Calculated properties

formula & symmetry & case & theory & remark & result \\
\hline
bare AlN(10-10) & - & ordered monolayer of the carboxylic acid C12H24O2 (R-COOH → RCOO* + H*, R = undecyl, H* on a surface anion) & rev-vdW-DF2 & this kind of calculation missed its lab check & SAM packing density with the lowest energy per adsorbate (2.59 vs 3.24 vs 4.32) 3.24 molecules/nm² \\
Hf(N(CH3)2)3(NH2)Cp adsorbed on Hf/N-terminated HfN(100) & - & - & RPBE//rev-vdW-DF2 & the same calculation in rev-vdW-DF2 missed its lab check & formation energy referenced to solid Hf and gas-phase CH$_4$, NH$_3$ and H$_2$ 11.06 eV \\
Pca2₁ Hf$_{0.5}$Zr$_{0.5}$O$_2$ with 6.25% Sn on the cation sites & - & ε = +2% (biaxial), (001) film, Hf$_{15}$Zr$_{15}$Sn$_2$O$_{64}$ SQS supercell, uniform P reversal along the tetragonal-mediated path & HSE06 on r²SCAN+rVV10 geometries & the tetragonal structure is no minimum here, so the path may pass by others & calculated E$_{gap}$ (at the transition state) 5.7 eV \\
O on N's site with added H near the interface of Si3N4 on the polar faces of GaN & - & d = 1.4 Å into GaN, interface 1: Ga-polar GaN(0001)/Si$_3$N$_4$ & DFT-HSE06 & one site in one model; this method missed its lab check & 69Ga isotropic hyperfine interaction at the main spin-bearing atom, charge state +1 1606.4 MHz \\
Sn_2 cluster on Si(100)-(2×1) with H on both dimer atoms, one apiece & - & without surface reaction & r²SCAN+rVV10 & this method missed its lab check; rests on an intact structure that is metastable against reacting with the surface; the flat form isn't level & E(heaped or upright) − E(flat-lying) 0.71 eV \\
SiH$_2$(GeH$_3$)-GeH$_3$ + H$_2$O$_2$ reaction in water (Si–Ge bond oxidation, cluster model of SiGe) & - & microsolvated by 6 additional H2O, c(etchant) = 1 mol/L, oxidation in multiple steps & PBE0-D3(BJ)/SMD//B3LYP-D4 & this method missed its lab check; a structure keeps a stray imaginary mode & product-complex free energy at 25 °C, referenced to the free reactants -373.3 kJ mol⁻¹ \\
Co & Fm$\bar{3}$m & [011] step on the (100) surface, no reconstruction, monolayer-high, from the (5 $\bar{1}$ 1) vicinal surface with 6.1 Å wide terraces & RPBE on rescaled PBEsol geometries & such dipoles came out smaller than the few measured ones & step-edge dipole p$_{step}$ per unit cell along the step (positive if the work function drops) 0.052 D \\
cubic Y2O3 & Ia-3 & vacancy of Y next to interstitial H, charge -1, spin 1/2, on the Y site with 6 O at a mean 2.28 Å, about C1 symmetry, nucleus: O with 3 Y at 2.19 to 2.21 Å and 1 H at 2.34 Å, 3.16 Å from the atom with the most spin & r²SCAN on HSE06 geometries & this charge is never the stable one & ¹⁷O quadrupole coupling constant -1.08 MHz; net spin within the atom's Voronoi cell 0.046 electrons \\
a regular O atom near the interface of Al2O3 on As-terminated In0.5Ga0.5As(001) & - & 1.0 Å into the amorphous Al2O3 from interface 1, the upper As-terminated (001) face of In0.5Ga0.5As against Al2O3, total charge +1, reaction: H in a bond of the channel → H on the interface's O & r²SCAN + transition-state theory with a kT/h prefactor & one path at one site in one model; not checked against measurements & decadic logarithm of the forward rate constant in 1/s, corrected for zero-point energy, at 125 °C 5.1; decadic logarithm of the forward rate constant in 1/s, corrected for zero-point energy, at 400 °C 8.5; log10 of the reverse-reaction rate per second with zero-point vibrational energy correction, 125 °C 9.8; log10 of the reverse-reaction rate per second with zero-point vibrational energy correction, 400 °C 11.3 \\
monoclinic HfO2 & P21/c & Nb on Hf's site next to Si on Hf's site, charge -2, spin 1/2, about C1 symmetry, nucleus: Hf with 7 O at 2.04 to 2.23 Å, 5.21 Å from the atom with the most spin & DFT-HSE06 & may be spin-contaminated & net spin within the atom's Voronoi cell -0.009 electrons; spin-up minus spin-down p occupation in the atom's PAW sphere -0.001 electrons; N$_d$↑ − N$_d$↓ in the atom's PAW sphere -0.009 electrons \\
Pca2_1 Hf$_{0.5}$Zr$_{0.5}$O$_2$:Mg with 3.12% Mg on the cation sublattice and 1.56% compensating plus 1.56% uncompensated V_O on the O sublattice & - & fully relaxed Zr$_{16}$Hf$_{15}$MgO$_{62}$ supercell, one special quasi-random structure & HSE06 on r²SCAN+rVV10 geometries & not checked against measurements & calculated E$_{gap}$ (counting any defect levels) 2.4 eV \\
a-GaZnO (Ga:Zn = 2:1) & - & O atom (neighbours Ga at 1.86 Å (which has 4 O), Ga at 2.03 Å (4 O), Zn at 2.03 Å (5 O), Zn at 2.07 Å (5 O); 3.77 Å from the defect) at an O vacancy with one H 3.6 Å away (charge -1; as H on metal; the missing O was bonded to 2 Ga and 1 Zn; the metals nearest to the vacant site are Ga at 1.5 Å, Ga at 1.6 Å, Zn at 2.1 Å, Ga at 3.2 Å and Ga at 3.2 Å) & DFT-r2SCAN & such values missed their lab check; a learned potential made the glass; metals trap two of the electrons; includes a lasting rearrangement of the glass; the sign means little, as η is near 1 & ¹⁷O quadrupolar coupling constant C_Q -2.72 MHz; asymmetry η$_Q$ of the quadrupole coupling tensor 0.99 \\
a-InZnO (In:Zn = 5:1) & - & In atom (bonded to 6 O; 3.92 Å from the defect) at interstitial H (charge -1; as H on metal; nearest metals In at 1.8 Å, In at 2.1 Å, In at 2.8 Å, In at 3.1 Å and In at 3.2 Å) & DFT-r2SCAN & such values missed their lab check, which had only other elements; a learned potential made the glass; usually not the lowest form at this charge; the sign means little, as η is near 1 & C_Q(¹¹⁵In) -206 MHz; asymmetry η$_Q$ of the quadrupole coupling tensor 0.97 \\
intermediate formed during F⁻-induced V–O scission of the V$_2$O$_5$ model cluster VO(OH)$_2$-OVO(OH)$_2$ in water & - & 3 further explicit waters, etchant at 1 mol/L, a path on which the metal first binds the new group; at this point: with the bond whole and a new group other than water on the metal & B3LYP-D4/C-PCM & - & V–O(leaving group) distance 1.806 Å; d(V–F) of the new bond 1.814 Å; angle between the newly formed bond and the leaving-group bond 109 deg \\
a-GaZnO (Ga:Zn = 5:1) & - & Ga atom (bonded to 5 O; 3.99 Å from the defect) at an O vacancy holding one H (charge -1; as H on metal; the missing O was bonded to 2 Ga and 1 Zn; nearest metals Ga at 1.6 Å, Ga at 1.6 Å, Zn at 2.3 Å, Ga at 2.9 Å and Ga at 3.1 Å) & DFT-r2SCAN & not checked against measurements; a learned potential made the glass; metals trap two of the electrons; without the cell's charged background, about 0.2 eV higher per unit of positive charge; with the core hole its sign may differ & initial-state Ga 1s core-level binding energy shift relative to the Ga average in the defect-free film -0.25 eV; initial-state Ga 1s core-level binding energy shift relative to the same atom in the defect-free structure -0.26 eV \\
5-layer WS$_2$ with AbA BcB AbA BaB CbC stacking & - & anion positions in capital letters, lowest atomic plane first & optB86b-vdW & not checked against measurements; this method probably binds layers somewhat too strongly & areal binding energy per interlayer interface 25.18 meV Å⁻² \\